DFT results

[PBEsol+D3(BJ)] GaPS2TeSe (P1), in the unit cell of AlPS2TeSe: computed minimum vertical band gap = 1.628 eV
[MGGAC] ordered AlP0.5As0.25Sb0.25 (Amm2), +1.5% (001) biaxial strain, out-of-plane dimension fixed: computed minimum vertical band gap = 1.484 eV
[HSE06 hybrid DFT] In2BiSbS6 (Pmn2_1), +1.5% (100) biaxial strain, out-of-plane dimension fixed: computed minimum vertical band gap = 2.453 eV, ΔE vs. the undeformed cell = 1.634 meV/atom, mean in-plane normal stress in the tension-positive convention = 0.681 GPa
[HSE06 hybrid DFT] Rb2SCl6 (Fm-3m), [111] axis strained uniaxially by +0.5%: computed minimum vertical band gap = 3.089 eV